Computed values

gallium mononitride [No. 186], interstitial Li at the inversion domain boundary of the type IDB* on (10-10), q = +1; r2SCAN meta-GGA; Bader charge of Li (on the lowest site in the fault): 0.87 e; distance from Li to its nearest atom (on the lowest site in the fault): 2.08 Å; Bader charge of Li (far from the fault): 0.85 e; distance from Li to its nearest atom (far from the fault): 1.947 Å
Al [Fm-3m], cleavage through a sheet of Li on Al sites in the (111) plane, 3.63 Li per nm² or 1 per 4 primitive cells of the plane, neutral cell, cut between atomic planes 2.30 Å apart, with Li on the relaxed surface after cleaving; r2SCAN meta-GGA; Bader charge of Li: 0.86 e; shortest Li-Al distance: 2.84 Å; height of Li above the outermost host atom: 0.37 Å
isolated Li atom dissolved in compacted a-SiO2, charge state 0, averaged over cells; r2SCAN meta-GGA (remark: the glass is a bond-switching model; charge or spin leaves the guest in some cells); Bader charge of Li (at the start of migration): 0.91 e; net spin moment (at the start of migration): 1 μB; distance from Li to its nearest atom (at the start of migration): 1.86 Å; strain energy of the glass (at the start of migration): 3.30 eV
tantalum disilicide [No. 180], lithium substituting for tantalum; r2SCAN meta-GGA; Bader charge of Li: 0.85 e; magnetic moment of Li: 0.0 μB; relaxation volume: -0.8 Å³; shortest Li-Si distance: 2.55 Å; shortest Li-Ta distance: 3.25 Å